DFT results

Within r2SCAN, YbRuRhGe2 [I-4m2] is found to have a density of electronic states at εF of 0.81 per eV per atom.

Rh3InSnSe2 [R-3m] was studied in r2SCAN, where its density of electronic states at εF equals 0.20 per eV per atom.

Within r2SCAN, CuMn3Cr8Se16 [R3m] is found to have a density of electronic states at εF of 0.17 per eV per atom.

LaAuGa3 [I-4m2] was studied in r2SCAN, where its density of electronic states at εF equals 0.27 per eV per atom.

La3MgCo8 [R3m] was studied in r2SCAN, where its density of electronic states at εF equals 0.62 per eV per atom.

Within r2SCAN+rVV10, La4O [Pm-3m] is found to have a density of electronic states at εF of 1.07 per eV per atom.

Within r2SCAN, VNiPt4 [Cmmm] is found to have a density of electronic states at εF of 0.90 per eV per atom.

Within r2SCAN, WH [P63/mmc] is found to have a density of electronic states at εF of 0.29 per eV per atom.

Sb4As2Se3 [C2/m] was studied in r2SCAN+rVV10, where its density of electronic states at εF equals 0.037 per eV per atom.

Mg2TaNb3N6 [C2/m] was studied in r2SCAN, where its density of electronic states at εF equals 0.093 per eV per atom.

Sr2Zn3Ga2 [C2/m] was studied in r2SCAN, where its density of electronic states at εF equals 0.58 per eV per atom.

LaNiPdSbAs [P4/nmm] was studied in r2SCAN, where its density of electronic states at εF equals 0.39 per eV per atom.

Nb2Rh3Pt3 [Pmmm] was studied in r2SCAN, where its density of electronic states at εF equals 0.50 per eV per atom.

Within r2SCAN, MgNb3Ir4 [P4/mmm] is found to have a density of electronic states at εF of 0.82 per eV per atom.

CaYAg4 [Cmmm] was studied in r2SCAN, where its density of electronic states at εF equals 0.49 per eV per atom.

Rh5In2As [Pbam] was studied in r2SCAN, where its density of electronic states at εF equals 0.74 per eV per atom.

SrNi3Pd4O12 [Im-3] was studied in r2SCAN+U, where its density of electronic states at εF equals 0.29 per eV per atom.

Y5IrTe4 [I4/mmm] was studied in r2SCAN+rVV10, where its density of electronic states at εF equals 0.51 per eV per atom.

FrKN4 [I4_1/amd] was studied in r2SCAN, where its density of electronic states at εF equals 0.48 per eV per atom.

W2Ni3Si [Amm2] was studied in r2SCAN, where its density of electronic states at εF equals 0.66 per eV per atom.

Sr2Mn12P7 [P-6] was studied in r2SCAN, where its density of electronic states at εF equals 0.52 per eV per atom.

Within r2SCAN, Mg5MoRh6 [Immm] is found to have a density of electronic states at εF of 0.37 per eV per atom.

Within r2SCAN, Zr4NbFe5 [P4/mmm] is found to have a density of electronic states at εF of 0.52 per eV per atom.

ScCoRuSi [F-43m] was studied in r2SCAN, where its density of electronic states at εF equals 0.058 per eV per atom.

Within r2SCAN+rVV10, Cu3TeS [P21/m] is found to have a density of electronic states at εF of 0.55 per eV per atom.

Ru2NbSn [I4/mmm] was studied in r2SCAN, where its density of electronic states at εF equals 0.42 per eV per atom.

Within r2SCAN, Ti3Mn [Cmcm] is found to have a density of electronic states at εF of 0.78 per eV per atom.

Within r2SCAN, La2AgN [Cmcm] is found to have a density of electronic states at εF of 0.68 per eV per atom.

Within r2SCAN, Hf4NbRu5 [P4/mmm] is found to have a density of electronic states at εF of 0.40 per eV per atom.

VW2Al [Ama2] was studied in r2SCAN, where its density of electronic states at εF equals 0.42 per eV per atom.

Within r2SCAN, Sc6P3Se2S [C2/m] is found to have a density of electronic states at εF of 0.38 per eV per atom.

Within r2SCAN, LaZn9Al2 [I4_1/amd] is found to have a density of electronic states at εF of 0.21 per eV per atom.